| Crystal | Symmetry | Theory | Result |
|---|---|---|---|
| C7H11ClN2OS | C2 | r²SCAN+rVV10 | me* (DOS) 14 m_e; Nc at 300 K 1.3e+21 cm^-3; energy separation between the two lowest conduction bands 0.18 eV; hole effective mass 16 m_e; mh* (DOS) 9.7 m_e; 300 K effective density of valence-band states NV 7.5e+20 cm^-3 |
| Br₆InNaZr | #163 | r²SCAN+rVV10 | me* (DOS) 2.5 m_e; Nc at 300 K 9.9e+19 cm^-3; energy separation between the two lowest conduction bands 0.13 eV; hole effective mass 0.65 m_e; mh* (DOS) 0.62 m_e; 300 K effective density of valence-band states NV 1.2e+19 cm^-3 |
| K7(P6O18)(NO3)·H2O | P1 | r2SCAN | me* (DOS) 22 m_e; Nc at 300 K 2.6e+21 cm^-3; energy separation between the two lowest conduction bands 1.43 eV; mh* (DOS) 18 m_e; 300 K effective density of valence-band states NV 2e+21 cm^-3; energy separation ΔE to the next valence band 0.29 eV |
| Ag₃RbTe₂ | #12 | r²SCAN+rVV10 | me* (DOS) 0.17 m_e; Nc at 300 K 1.8e+18 cm^-3; energy separation between the two lowest conduction bands 0.71 eV; hole effective mass 0.51 m_e; mh* (DOS) 1.7 m_e; 300 K effective density of valence-band states NV 5.3e+19 cm^-3 |